Computed values

1. Pb2GeO4 (lead orthogermanate) (No. 139): mBJ electron band mass 0.32 mₑ